{"compound": "CaZn2As2", "space_group": "P-3m1", "method": "r2SCAN", "root-mean-square displacement of Ca along one axis at 298 K [Å]": 0.099, "root-mean-square displacement of Zn along one axis at 298 K [Å]": 0.105, "root-mean-square displacement of As along one axis at 298 K [Å]": 0.086}